## triclinic Fe14O15 (space group P-1)
Boltzmann equation in r2SCAN+U results
remark: without scattering by spins
maximum-to-minimum directional phonon thermal conductivity ratio at 300 K from r²SCAN+U: 1.13
lowest directional κL at 300 K (r²SCAN+U): 5.37 W/m-K
average lattice thermal conductivity at 300 K from the Boltzmann transport equation with r2SCAN+U: 5.69 W/m-K

## monoclinic Na4CuO3 (space group Cc)
Boltzmann equation in r2SCAN+U results
remark: without scattering by spins
maximum-to-minimum directional phonon thermal conductivity ratio at 300 K from r²SCAN+U: 1.22
lowest directional κL at 300 K (r²SCAN+U): 1.03 W/m-K
average lattice thermal conductivity at 300 K from the Boltzmann transport equation with r2SCAN+U: 1.14 W/m-K

## La4MgMo2O12 (space group P-1)
Boltzmann equation in r2SCAN+U results
remark: without scattering by spins
maximum-to-minimum directional phonon thermal conductivity ratio at 300 K from r²SCAN+U: 1.39
lowest directional κL at 300 K (r²SCAN+U): 1.91 W/m-K
average lattice thermal conductivity at 300 K from the Boltzmann transport equation with r2SCAN+U: 2.36 W/m-K

## tetragonal Mg30CoAlO32 (space group P4/mmm)
Boltzmann equation in r2SCAN+U results
remark: without scattering by spins
maximum-to-minimum directional phonon thermal conductivity ratio at 300 K from r²SCAN+U: 1.02
lowest directional κL at 300 K (r²SCAN+U): 25.05 W/m-K
average lattice thermal conductivity at 300 K from the Boltzmann transport equation with r2SCAN+U: 25.23 W/m-K

## BaW2O6 (space group C2/m)
Boltzmann equation in r2SCAN+U results
remark: without scattering by spins
maximum-to-minimum directional phonon thermal conductivity ratio at 300 K from r²SCAN+U: 2.01
lowest directional κL at 300 K (r²SCAN+U): 2.17 W/m-K
average lattice thermal conductivity at 300 K from the Boltzmann transport equation with r2SCAN+U: 3.54 W/m-K

## orthorhombic Cu2NiO3 (space group Pmmn)
Boltzmann equation in r2SCAN+U results
remark: without scattering by spins
maximum-to-minimum directional phonon thermal conductivity ratio at 300 K from r²SCAN+U: 1.63
lowest directional κL at 300 K (r²SCAN+U): 15.59 W/m-K
average lattice thermal conductivity at 300 K from the Boltzmann transport equation with r2SCAN+U: 20.36 W/m-K

## pyrophanite (MnTiO3) (space group R-3)
Boltzmann equation in r2SCAN+U results
remark: without scattering by spins
maximum-to-minimum directional phonon thermal conductivity ratio at 300 K from r²SCAN+U: 1.2
lowest directional κL at 300 K (r²SCAN+U): 7.23 W/m-K
average lattice thermal conductivity at 300 K from the Boltzmann transport equation with r2SCAN+U: 8.19 W/m-K